First-principles data

At the r²SCAN level, the CsCl-type NiAl Σ3 (111)[1-10] symmetric tilt boundary with Mn replacing Al (3.52 solute atoms per nm²) shows a shortest Mn-Ni distance of 2.63 Å, a shortest Mn-Al distance of 2.89 Å, a Bader charge of the Mn solute of 0.67 e, an expansion normal to the boundary, relative to the clean one of 0.01 Å and a magnetic moment of the Mn solute of 3.84 μB.